r²SCAN predicts that Ag3Ge2 (P-6m2) has a net spin moment of 0.00 μ_B/atom.
r2SCAN+rVV10 predicts that AgAu5Se3 (P21/m, No. 11) has a net spin moment of 0.00 μ_B/atom.
r²SCAN gives Co6Ir (P-3m1) a net spin moment of 1.70 μ_B/atom.
r2SCAN+rVV10 gives Hf4S5 (Pca21, No. 29) a net spin moment of 0.00 μ_B/atom.
r2SCAN+U predicts that HfTi3O5 (Cm, No. 8) has a net spin moment of 0.05 μ_B/atom.
r²SCAN gives Mn4AlSnGe (P4/nmm, No. 129) a net spin moment of 0.00 μ_B/atom.
r²SCAN gives Ga8Si (Cmce, No. 64) a net spin moment of 0.00 μ_B/atom.
r²SCAN predicts that HoNiPb5 (I4/mcm, No. 140) (remark: 4f moments left out) has a net spin moment of 0.00 μ_B/atom.
r2SCAN+U predicts that Cu3FeO3 (Pca21) has a net spin moment of 0.00 μ_B/atom.
r2SCAN+U gives V3O4F (Cc, No. 9) a net spin moment of 0.00 μ_B/atom.
r2SCAN+rVV10 predicts that CuMgAlTe3 (Cc, No. 9) has a net spin moment of 0.00 μ_B/atom.
r²SCAN predicts that Li3Sc4Cr3O6(CO3)6 (P-1, No. 2) (remark: the magnetic order is undecided) has a net spin moment of 0.00 μ_B/atom.